First-principles data

Formula; Symmetry; System; Theory; Ionization potential [eV]
(010) barium titanate surface; No. 15; 10.8 Å thick film; HISS+SOC; 7.15
(010) Rb2BaSn2Se4 surface; No. 12; 8.5 Å thick film; HSE06; 4.17